At the PET-MAD-S 1.6 (machine-learned potential) level, TaNbN2 in Pmm2 shows a minimum optical phonon frequency ω_min at the Γ point (imaginary modes negative) of 85.31 1/cm.